Simulation summary

Calculations on a C atom (in C4H10AlO; bonded to 3 H and C; one of 2 alike) of the adsorbed product of the step Ge-H* + AlMe2(OiPr) → Ge-AlMe(OiPr)* + CH4 on (2×1)-reconstructed Ge(100) surface with each dimer atom capped by one H (θ = 0.78 nm⁻²) with r2SCAN ΔSCF on r2SCAN+rVV10 geometries (remark: not checked against measurements; the product may have lower forms) yield a carbon 1s core-electron binding energy shift (ΔCEBE) relative to C bonded to 3 H and one C in gaseous (CH3)2AlOCH(CH3)2 of -0.98 eV, an initial-state part of the C 1s shift (relative to C bonded to 3 H and C in gaseous AlMe2(OiPr)) of 0.21 eV and a final-state effect on the C 1s binding-energy shift with respect to C bonded to 3 H and C in gaseous dimethylaluminum isopropoxide of -1.19 eV.

Calculations on an O atom (bonded to 1 In, 1 Ga and 1 Zn; 2.91 Å from the defect) at an O vacancy with one H 3.1 Å away (charge -1; as H on metal; the missing O was bonded to 1 Ga and 2 Zn; the metals nearest to the vacant site are Zn at 1.6 Å, Ga at 1.6 Å, Zn at 2.2 Å, Zn at 2.6 Å and In at 3.3 Å) in amorphous phase of In-Ga-Zn-O with 2:1:1 cation stoichiometry with r2SCAN (remark: not checked against measurements; a learned potential made the glass; the structure isn't a minimum in HSE06; it may ionize in a larger cell; metals trap two of the electrons, and in HSE06 such forms are almost never as stable as charge +1; without the cell's charged background, about 0.2 eV higher per unit of positive charge; with the core hole its sign may differ) yield an O 1s binding energy shift in the initial-state approximation, relative to the O mean in the pristine film of -0.30 eV and an initial-state O 1s core-level shift (CLS) from the same atom's binding energy in the pristine structure of -0.14 eV.

With r2SCAN+rVV10//rev-vdW-DF2, we obtain for CH3 adsorbed on Al-terminated RuAl(100) precovered with 1.9 tmm per nm² (1.07 nm² cell, tmm: trimethylenemethane) (remark: the same calculation in rev-vdW-DF2 missed its lab check on clean surfaces) an Ead (negative = bound) of -2.19 eV and an adsorption energy relative to that on the clean surface (positive = destabilized) of -0.06 eV.

Calculations on the ethanethiol/Cu(110) adsorption system with a bare substrate surface (coverage 0.93 × 10¹⁴ cm⁻², molecular state) with vdW-DF2 yield a length of the shortest adsorbate-to-surface S-Cu bond of 2.42 Å.

Calculations on an O vacancy near the interface of Al-doped HfO2/SiO2 on Si(001) (0.2 Å into the amorphous HfO2 from interface 3, the second interface of SiO2 with HfO2, total charge 0, reaction: the O vacancy + H2 → 2 H on its cations) with r2SCAN+rVV10 (remark: one path at one site in one model; may include a change elsewhere in the stack; not checked against measurements) yield a relative energy of the initial state (zero: separated neutral site and H2 gas molecule) of -0.13 eV, a TS energy referenced to the separated reactants, neutral site and gas-phase H2 of 0.23 eV and a final-state energy relative to the isolated neutral site and gas-phase H2 of -0.09 eV.

With LAK with a full core hole on r2SCAN geometries, we obtain for an O atom (neighbours Ga at 1.82 Å (which has 4 O), Zn at 1.88 Å (4 O), Zn at 1.96 Å (4 O)) in amorphous phase of In-Ga-Zn-O with 1:1:4 cation stoichiometry (pristine, quenched model 6, 1 eV broadening, energies calibrated against the measured ZnO peak) (remark: such values missed their lab check; a learned potential made the glass) an O K-edge onset energy (σ = 0.25 Mb) of 531.87 eV, a spectral centroid Ec of the oxygen K-edge absorption in the range 528 to 548 eV of 538.65 eV, an energy of the 1st of 2 peaks in the oxygen K-edge X-ray absorption spectrum of 534.3 eV and an O K-edge absorption peak energy (2nd of 2 peaks) of 537.3 eV.

Calculations on the transition state of the gas-phase protolysis Ru(CH2CHCH2)2(cod) + HCOOH → Ru(CH2CHCH2)(HCOO)(cod) + CH3CHCH2 (singlet path; cod: 1,5-cyclooctadiene) with ωB97X-D3(BJ) yield a r(Ru–C) for the bond being broken of 2.07 Å, a Mayer bond order of the breaking Ru–C bond of 1.99, a r(H–O) for the bond being broken of 1.28 Å, a Mayer bond order of the breaking H–O bond of 0.41, a forming Ru–O bond length of 2.16 Å and a Mayer bond order between the bond-forming Ru and O atoms of 0.46.

With G0W0@ωB97X-D3(BJ)//ωB97X-D3(BJ), we obtain for gaseous Ni(O2CH)2 (name: bis(formato)nickel) (remark: not checked against measurements; a ground state's spin is unsure) a binding energy of occupied level 13, counted from the highest, with levels of like energy grouped of 13.9 eV, a binding energy of occupied level 14, counted from the highest, with levels of like energy grouped of 14.1 eV, a binding energy of occupied level 15, counted from the highest, with levels of like energy grouped of 14.7 eV, a binding energy of occupied level 16, counted from the highest, with levels of like energy grouped of 15.8 eV, a binding energy of occupied level 17, counted from the highest, with levels of like energy grouped of 16.0 eV and a binding energy of occupied level 18, counted from the highest, with levels of like energy grouped of 16.6 eV.

Calculations on a Cl atom (in Cl2OS; bonded to S; Cl-S 2.06 Å) of reacted SOCl2 (turned into CH3Cl2OS (with CH3 from the slab, on Si)) on trimethylsilylated α-cristobalite SiO2(101) (2.4 OSiMe3/nm², 2.4 OH/nm²) (θ = 0.61 nm⁻²) with PBEsol ΔSCF on r2SCAN+rVV10 geometries (remark: not checked against measurements; one of several forms of this termination; other products may be lower; less sure, as electrons probably drifted into a level that the hole pulls down) yield a Cl 2p3/2 XPS chemical shift referenced to the Cl atom bonded to S in the free SOCl2 molecule of -1.62 eV.

Calculations on MoO2Br2* → MoO2Br* + Br* on Mo(321) already carrying 16.2 × 10¹⁴ B adatoms/cm² (1.11 nm² surface supercell) with RPBE//rev-vdW-DF2 (remark: the search may have missed a lower arrangement of the layer; the clean surface's value is doubtful) yield a coverage-induced shift of the transition-state energy from its clean-surface value, both relative to the gas phase of 3.07 eV.

Calculations on OH adsorbed on hydroxylated α-Al2O3(0001), with 5.1 terminal OH and 5.1 bridging OH per nm² (coverage 0.73 × 10¹⁴ cm⁻², molecular state) with RPBE-D3//r2SCAN+rVV10 (remark: not checked against measurements; the gap nearly closes, so it's sensitive to the cell and method; at best metastable, as a reacted form is lower in r2SCAN+rVV10; a bond of the surface opens) yield an energy of adsorption, negative when adsorption is favorable of -1.31 eV.

With HSE06 ΔSCF on r2SCAN+rVV10 geometries, we obtain for a C atom (in C4H12NSi; bonded to 3 H and C; one of 2 alike) of the adsorbed product of the step O-H* + SiH2(NEt2)2 → O-SiH2(NEt2)* + HNEt2 on (111) facet of In2O3 in the bixbyite structure, hydroxylated to 3.4 bridging OH per nm² (θ = 0.56 nm⁻²) (remark: not checked against measurements; the product may have lower forms) a core-level C 1s binding-energy shift relative to C bonded to 3 H and C in gaseous SiH2(NEt2)2 of -1.13 eV.

With LAK on r2SCAN geometries, we obtain for an O atom (bonded to 2 In and 2 Ga; 2.45 Å from the defect) at interstitial H (charge -1; as H on metal; nearest metals In at 1.8 Å, In at 2.0 Å, Ga at 2.8 Å, Ga at 2.8 Å and In at 3.2 Å) in a-InGaO (In:Ga = 1:5) (remark: such values missed their lab check; a learned potential made the glass; usually not the lowest form at this charge; includes a lasting rearrangement of the glass) a ¹⁷O NMR quadrupolar coupling parameter C_Q of 4.34 MHz.

Calculations on AbA BcB-stacked Janus bilayer WSSe (S-W-Se/Se-W-S) (at 1 GPa vertical pressure, sites listed from the bottom up, capitals for anions) with rev-vdW-DF2 with spin-orbit coupling (remark: not checked against measurements) yield a calculated E_gap of 1.22 eV.

Calculations on Ca on La's site in rhombohedral LaAlO3 (R-3c) (in its lowest form at each charge) with HSEsol (remark: not checked against measurements) yield a (+/0) thermodynamic transition level above the valence band edge of 0.10 eV.

With G0W0@ωB97X-D3(BJ)//ωB97X-D3(BJ), we obtain for gaseous Si(OMe)2(OtBu) (name: (tert-butoxo)dimethoxosilicon) (remark: not checked against measurements) a binding energy of occupied level 1, counted from the highest, with levels of like energy grouped of 7.7 eV, a binding energy of occupied level 2, counted from the highest, with levels of like energy grouped of 10.6 eV, a binding energy of occupied level 3, counted from the highest, with levels of like energy grouped of 10.9 eV, a binding energy of occupied level 4, counted from the highest, with levels of like energy grouped of 11.1 eV, a binding energy of occupied level 5, counted from the highest, with levels of like energy grouped of 11.6 eV and a binding energy of occupied level 6, counted from the highest, with levels of like energy grouped of 11.9 eV.

With HSE06 on r2SCAN geometries, we obtain for an extra Au atom in amorphous Si3N4 (charge -1, Fermi level at mid-gap, mean over cells' lowest sites) (remark: not checked against measurements; a learned potential made the glass; the guest binds to a flaw of the glass in some cells) a dissolution energy with respect to a free Au atom of -0.58 eV.

Calculations on a lattice Sb atom given an initial recoil energy in Sb2Te3 (tetradymite-type (R-3m), 6-fold Te coordination of the PKA, 140 atoms, 0 K, r2SCAN+rVV10 lattice constants, PKA launched ~3° from the bond vector to one neighbour, 3° from the nearest PKA→neighbour bond vector, polar angle 54° from c, passing 0.1 Å from the Te atom 3.0 Å along its path, one run with E_PKA = 14.3 eV) with r2SCAN molecular dynamics yield an E_kin of the PKA at 7.56 fs of 13.92 eV, an E_kin of the PKA at 9.96 fs of 13.55 eV, an E_kin of the PKA at 17.44 fs of 10.83 eV, an E_kin of the PKA at 23.12 fs of 6.84 eV, an E_kin of the PKA at 34.91 fs of 0.52 eV and an E_kin of the PKA at 51.77 fs of 0.15 eV.

With a mean-field microkinetic model on rev-vdW-DF2 (worse than guessing on published processes), we obtain for thermal ALD of RuSi on Ru/Si-terminated CsCl-type RuSi(110) from Ru(Me-amd)2(CO)2, then Si2H6 (doses: 10 Pa for 2 s then 100 Pa for 10 s, with 5 s purges, Me-amd: N,N'-dimethylacetamidinate) (remark: this model missed its lab check; growth from the precursor alone may be false; the model has no sink for the precursor's carbon, so any that stays limits growth; saturation is unsure, as dense layers rebuild the surface; no growth of RuSi, with solid Si3N4 favoured; that may be false, as this functional puts deposition too far uphill) a net Ru gain per ALD cycle at a substrate temperature of 100 °C of 0.00 atoms/nm² and a net Si gain per ALD cycle at a substrate temperature of 100 °C of 0.00 atoms/nm².

Calculations on a polar Pca2_1 Hf0.5Zr0.5O2(001) slab between the (110) faces of two tantalum electrodes shorted together (film: 8 cation layers, ordered alloy, single domain, electrodes: BCC Ta strained to film, interfaces: abrupt, polarization reference: cubic fluorite) with RPBE on r2SCAN+rVV10 geometries (remark: the same calculation in r2SCAN+rVV10 missed its lab check; includes any change in the interface's bonding) yield an n-type Schottky barrier for P away from the electrode relative to P toward it of -0.57 eV.

Calculations on CH2CH2I adsorbed on Ru(0001) precovered with 5.9 Cl per nm² (1.02 nm² cell) with optB88-vdW//rev-vdW-DF2 (remark: the same calculation in rev-vdW-DF2 missed its lab check on clean surfaces) yield a ΔEf (vs. CH4(g), HI(g), H2(g)) of 0.95 eV.

Calculations on the CCHCHCHCO* fragmentation step giving CHCHCHC* + CO* on an Pt(111) slab with harmonic transition-state theory on RPBE//rev-vdW-DF2 yield a log10(kf/s⁻¹) at 200 °C of 10.8, a log10(kf/s⁻¹) at 300 °C of 11.4, a log10(kf/s⁻¹) at 400 °C of 11.8 and a log10 kb (s⁻¹ per site, unit coverages) at 300 °C of 4.9.

Calculations on an O atom (bonded to 3 Ga; 3.10 Å from the defect) at interstitial H (charge +1; as a hydroxyl; nearest metals Ga at 2.4 Å, Ga at 2.4 Å, Ga at 2.8 Å, Ga at 3.0 Å and Ga at 3.3 Å) in amorphous Ga2O3 with r2SCAN (remark: such values missed their lab check; a learned potential made the glass) yield a ¹⁷O NMR quadrupolar coupling parameter C_Q of 5.49 MHz and a η (EFG) of 0.05.

With r2SCAN+rVV10, we obtain for a free-standing (001) film of 6 cation layers cut from monoclinic (P21/c) ZrO2 (2×1 cell, bare, doped with 2 Y for Zr and 1 O vacancy per 54 Å² cell, dopants in the outermost cation layer) (remark: not checked against measurements) an avg. effective CN of Y of 4.6, an average Y–ligand distance in the first coordination shell of 2.213 Å, a mean Bader charge qB of yttrium of 2.20 e, a minimum Y–Y separation of 4.14 Å, a closest Y-to-O-vacancy distance of 2.39 Å and an average change in host bond vectors far from the dopant sites of 0.05 Å.